{"compound": "gas-phase reaction (CH3)3CNH2 → CH3C(CH2)CH3 + NH3", "method": "transition-state theory on CCSD(T)//PBE0-D3(BJ) with Lindemann falloff", "remark": "the same calculation in ωB97M-V missed its lab check on main-group rates", "log10(k_uni/s⁻¹) at 300 °C, 100 Pa N2 buffer gas": -13.3}
{"compound": "a-SiO2 with OH:Si = 1:6 (Si36O75H6 cell)", "system": "reaction Si-OH + NH3 → Si-NH2 + H2O of one molecule with one Si-OH bond, single site chosen for a low-energy product: bond length 1.62 Å, Si under attack bound to 4 O, departing O bound to 1 H and 1 Si with a bond angle of 114°", "method": "transition-state theory on r²SCAN+rVV10", "remark": "not checked against measurements; the glass is a bond-switching model; other bonds change too; may be several orders of magnitude too high; the highest of 2 saddles; includes the molecule's move from another atom, where it may react more easily; no tunnelling or back reaction", "log₁₀ k (k in s⁻¹, from the reactant complex, 25 °C)": -13.7}
{"compound": "gas-phase reaction SiCl3CH2CHCH2 → CH2CHCH2Cl + SiCl2", "method": "transition-state theory on PBE0-D3(BJ) with Lindemann falloff", "remark": "the same calculation in ωB97M-V missed its lab check on main-group rates", "log10(k_uni/s⁻¹) at 300 °C, 100 Pa N2 buffer gas": -16.0}
{"compound": "outdiffusion of carbon at the PtSi(011) surface with Si termination", "system": "axes b < a < c, 1.3 C atoms/nm², from its most stable site 2.37 to 4.73 Å deep to that up to 2.37 Å deep", "method": "BEEF-vdW + harmonic transition-state theory on rescaled rev-vdW-DF2 geometries and vibrations", "remark": "not checked against measurements", "log₁₀(k/s⁻¹) at 200 °C": 6.2, "log₁₀(k/s⁻¹) at 300 °C": 7.5, "log₁₀(k/s⁻¹) at 400 °C": 8.3}